## α-cristobalite SiO2(101) slab bearing 4.9 single silanols (≡Si-OH) per square nanometer of surface, band of the Si-O stretch of OH bonded to Si (mixed with the motion of the slab's own bonds; 2 modes per cell) at the reacting site before the step Hf-O-H* + SiCl4 → Hf-O-SiCl3* + HCl (earlier: HfCl4 binds at O-H and loses Cl as HCl, then H2O replaces the grafted group's Cl with OH, releasing HCl (three times)), 1.6 nm² cell
DFT-PBEsol results
remark: not checked against measurements; rough, from few k-points
infrared band strength per cell, summed over the two in-plane axes: 180 km/mol

## H-terminated Si(110) (one H per surface Si atom), band of the bend of SiH bonded to three Si (10 modes per cell) at the reacting site before the step Si-H* + MoO2Cl2 → Si-MoO2Cl* + HCl, 1.3 nm² cell
r2SCAN+rVV10 results
remark: not checked against measurements; this method's intensities are noisy on Si and Ge, and weak ones by twofold or more
infrared intensity per cell for polarization perpendicular to the surface: 7.2 km/mol